Computed values

compound & method & shortest B-Pt distance (adsorbate B, surface Pt) [Å] & shortest C-Pt distance (adsorbate C, surface Pt) [Å] & shortest O-Pt distance (adsorbate O, surface Pt) [Å] & intramolecular B–O bond length of the adsorbed species [Å] & largest O-C bond length inside the adsorbate [Å] & longest C-C bond length in the adsorbate [Å] \\
\hline
BOC(CH3)(CHC(CH3)(O)) adsorbate on Pt(111) & rev-vdW-DF2 & 2.03 & 2.12 & 2.21 & 1.36 & 1.46 & 1.52 \\